DFT results

DFT-HSE06 run on monoclinic zirconium(IV) oxide [P2_1/c], oxygen vacancy, oxygen site having 4 zirconium neighbours, mean distance 2.21 Å, excess of spin-up over spin-down worth 1 μB at charge +1 and 0 μB at charge 0, charge +1 relaxed to a metastable form finished: mass-weighted displacement ΔQ between the charge states (+1/0) = 2.06 amu^½ Å, largest displacement of an atom between the charge states (+1/0) = 0.10 Å